DFT results

Al4ZrTiO10 (space group Amm2), neutral Al vacancy (site 1 of 2), 48-atom cell; DFT-HSE06; mean outward shift of the defect site's first shell of neighbours 0.166 Å; largest shift of a host atom 0.342 Å
TcRb2Cl6 (space group Fm-3m), neutral Rb monovacancy, 36-atom supercell; HLE17; density of states within about 0.4 eV of the Fermi level 0.923 states/eV per atom
Bi-I, substitutional K impurity, 1 out of 32; DFT-HSE06; density of states within about 0.4 eV of the Fermi level 0.261 states/eV per atom
CuNi6Co (space group P4/mmm), Ag dopant on a Ni site (next to 4 Co and 8 Ni), 1 out of 24; DFT-r2SCAN; density of states within about 0.4 eV of the Fermi level 1.014 states/eV per atom; spin polarisation near the Fermi level -70.79 %; net spin moment of the cell 22.95 μB; largest spin moment on one atom 2.108 μB
IrCaO4 (space group P21/c), (010) facet, 7.7 Å slab; DFT-r2SCAN; net moment 0.17 μB per atom
GaNb2C (space group R-3m), (11-20) facet, 9.4 Å slab; PET-OMat-S (machine-learned potential); surface energy 2.25 J/m²
RuY8 (space group P-62m), neutral He interstitial, 27-atom supercell; DFT-r2SCAN; density of states within about 0.4 eV of the Fermi level 1.161 states/eV per atom
Sn2CuAs3 (space group Cc), (010) facet, 12.4 Å slab; DFT-HSE06 (remark: doubtful: it includes the strain energy of another functional's geometry); surface energy 0.59 J/m²
MgLiKO2 (space group C2/m), (110) facet, 9.5 Å slab; rMGGAC; electron affinity 1.03 eV
VTiO3 (space group P21/m), (100) facet, 9.1 Å slab; DFT-HSE06; density of states within about 0.2 eV of the Fermi level 0.094 states/eV per atom; spin polarisation near the Fermi level 30.18 %; largest spin moment on one atom 2.006 μB
NbZr3C2N2 (space group R-3m), (11-20) facet, 6.4 Å slab; HSE12 (remark: doubtful: it includes the strain energy of another functional's geometry); surface energy 3.25 J/m²
HfB12 (space group Fm-3m), (001) surface, 7.3 Å film; r2SCAN+rVV10; density of states within about 0.2 eV of the Fermi level 0.202 states/eV per atom
PdLaGeP (space group P4/nmm); DFT-PBEsol; energy of formation -1.00 eV per atom
Ni7Ge (space group Fm-3m); optB88-vdW; density of states within about 0.4 eV of the Fermi level 1.291 states/eV per atom; spin polarisation near the Fermi level -36.95 %; largest spin moment on one atom 0.519 μB
Ir8Fe3, (100) film, around 8 Å thick, {510} surface in the parent cubic setting, substitutional Pt on the outermost Ir sites; HSEsol (remark: doubtful); work function 5.09 eV
Au2Ni4Si7 (space group C2/m), (001) facet, 14.9 Å slab; PET-OMAD-S (machine-learned potential); surface energy 1.86 J/m²